Calculated properties

[DD-r²SCAN] 4H-SiC, Si monovacancy neighboring interstitial F (V_{Si}–F_{i}), quasi-cubic Si site, spin moment 1 μB in charge state -2 and 0 μB in charge state -3 (remark: such barriers missed their lab check, and real ones can be far lower): classical barrier for electron capture at charge state -2 (configuration-coordinate diagram) = 0.00 eV, Marcus barrier for conduction-band electron capture by the -2 charge state = 0.00 eV
[r²SCAN] quartz (SiO2) [#154], C substituting for Si neighboring interstitial H (C_{Si}–H_{i}), μ_tot(q = 0) = 1 μB, μ_tot(q = -1) = 0 μB, q = -1 in a metastable atomic configuration (remark: it has rearranged away from the named sites; one charge is never the lowest (negative U); such barriers missed their lab check, and real ones can be far lower): classical barrier for electron capture at charge state 0 (configuration-coordinate diagram) = 0.07 eV, Marcus barrier for conduction-band electron capture by the 0 charge state = 0.05 eV, hole capture barrier E_b (classical, CCD, initial charge state q = -1) = 2.19 eV, Marcus barrier for hole capture in charge state -1 = 1.35 eV